First-principles data

Formula & Space group & Theory & Total magnetic moment per atom [μB/atom] \\
\hline
Hf11 N8 O12 Ti1 & Pmm2 & r2SCAN & 0.00 \\